Computed values

bare Ru(0001) surface, tricarbonyl(trimethylenemethane)ruthenium adsorbed on a full inhibitor layer of butylamine (bound by BuNH2 → C4H10N* + ½ H2; 2.5 per nm²), less one molecule per cell,, cell footprint 1.57 nm² by transition-state theory on optB88-vdW//r2SCAN+rVV10 (remark: not checked against measurements; with estimated vibrations) -> Arrhenius activation energy of molecular desorption (250 °C) 3.27 eV, log10 of the rate constant of molecular desorption in s⁻¹ (150 °C) -20.8, log10 of the rate constant of molecular desorption in s⁻¹ (250 °C) -13.3, log10 of the rate constant of molecular desorption in s⁻¹ (350 °C) -8.3
a-SiO2 slab with 4.1 surface OH per nm², dicarbonyl(cyclopentadienyl)(ethyl)ruthenium adsorbed, cell footprint 1.45 nm² by transition-state theory on HSE06-D3(BJ)//r2SCAN+rVV10 (remark: not checked against measurements; one patch of a glass that a learned potential made; the slab has a lower form) -> Arrhenius activation energy of molecular desorption (250 °C) 1.04 eV, log10 of the rate constant of molecular desorption in s⁻¹ (150 °C) 6.8, log10 of the rate constant of molecular desorption in s⁻¹ (250 °C) 9.2, log10 of the rate constant of molecular desorption in s⁻¹ (350 °C) 10.8, log10 of the rate constant of molecular desorption in s⁻¹ (450 °C) 11.9
amorphous Si3N4 with 4.3 NH2 and 4.3 NH per nm², bis(ethylbenzene)molybdenum adsorbed on a full inhibitor layer of acetylacetone (enol) (bound by Hacac + NH2* → C5H7O2* + NH3; 3.4 per nm²), less one molecule per cell,, 1.16 nm² cell by transition-state theory on HSE06-D3(BJ)//r2SCAN+rVV10 (remark: not checked against measurements; crowded by its periodic images; one patch of a glass that a learned potential made; the slab has a lower form; with estimated vibrations) -> Arrhenius activation energy of molecular desorption (250 °C) 0.78 eV, log10 of the rate constant of molecular desorption in s⁻¹ (150 °C) 9.2, log10 of the rate constant of molecular desorption in s⁻¹ (250 °C) 11.0, log10 of the rate constant of molecular desorption in s⁻¹ (350 °C) 12.2
a-HfO2 slab with 6.7 surface OH per nm², dimethylbis(methylcyclopentadienyl)hafnium adsorbed on a full inhibitor layer of aniline (bound by aniline + OH* → C6H6N* + H2O; 4.2 per nm²), cell footprint 1.19 nm² by transition-state theory on ωB97M-V//r2SCAN+rVV10 (remark: not checked against measurements; crowded by its periodic images; one patch of a glass that a learned potential made; with estimated vibrations) -> Arrhenius activation energy of molecular desorption (250 °C) 0.75 eV, log10 of the rate constant of molecular desorption in s⁻¹ (150 °C) 9.4, log10 of the rate constant of molecular desorption in s⁻¹ (250 °C) 11.1, log10 of the rate constant of molecular desorption in s⁻¹ (350 °C) 12.3
bare W(110) surface, MoCl5 adsorbed on a full inhibitor layer of ethanol (bound by EtOH → C2H5O* + ½ H2; 6.7 per nm²), cell footprint 1.48 nm² by transition-state theory on rev-vdW-DF2//r2SCAN+rVV10 (remark: not checked against measurements; each molecule is taken to wait as the bound ion; the adsorbed precursor is ionized, so this holds only at about one per cell; with estimated vibrations) -> Arrhenius activation energy of molecular desorption (400 °C) 1.55 eV, log10 of the rate constant of molecular desorption in s⁻¹ (250 °C) 1.9, log10 of the rate constant of molecular desorption in s⁻¹ (400 °C) 5.3, log10 of the rate constant of molecular desorption in s⁻¹ (550 °C) 7.4
(3 NH2 + 1 NH3) per 4 top Al atoms on AlN(0001), bis(cyclopentadienyl)ruthenium adsorbed, cell footprint 1.00 nm² by transition-state theory on rev-vdW-DF2//r2SCAN+rVV10 (remark: not checked against measurements; the polar slab has an unscreened field) -> Arrhenius activation energy of molecular desorption (250 °C) 0.35 eV, log10 of the rate constant of molecular desorption in s⁻¹ (150 °C) 12.0, log10 of the rate constant of molecular desorption in s⁻¹ (250 °C) 12.8
a-Al2O3 slab with 7.2 surface OH per nm², (3-aminopropyl)triethoxysilane adsorbed, cell footprint 1.11 nm² by transition-state theory on r2SCAN+rVV10 (remark: not checked against measurements; crowded by its periodic images; one patch of a glass that a learned potential made; the slab has a lower form) -> Arrhenius activation energy of molecular desorption (250 °C) 2.17 eV, log10 of the prefactor of molecular desorption in s⁻¹ (250 °C) 21.3, log10 of the rate constant of molecular desorption in s⁻¹ (150 °C) -4.6, log10 of the rate constant of molecular desorption in s⁻¹ (250 °C) 0.4, log10 of the rate constant of molecular desorption in s⁻¹ (350 °C) 3.7, log10 of the rate constant of molecular desorption in s⁻¹ (450 °C) 6.1
bare Cu(111) surface, (cyclopentadienyl)tris(dimethylamido)hafnium adsorbed on a full inhibitor layer of iodoethane (bound by EtI → C2H5* + I*; 2.7 per nm²), less one molecule per cell,, cell footprint 1.48 nm² by transition-state theory on r2SCAN+rVV10 (remark: not checked against measurements; with estimated vibrations) -> Arrhenius activation energy of molecular desorption (250 °C) 1.08 eV, log10 of the prefactor of molecular desorption in s⁻¹ (250 °C) 19.1, log10 of the rate constant of molecular desorption in s⁻¹ (150 °C) 6.3, log10 of the rate constant of molecular desorption in s⁻¹ (250 °C) 8.7, log10 of the rate constant of molecular desorption in s⁻¹ (350 °C) 10.4